tetragonal Zn2GeSiP4 in I-4, zinc-site lithium (Li_Zn), site 2c at 0 0.5 0.25 by r2SCAN with HSE06 band edges => E(-/0) - E_VBM 0.04 eV, E_CBM - E(-/0) 1.85 eV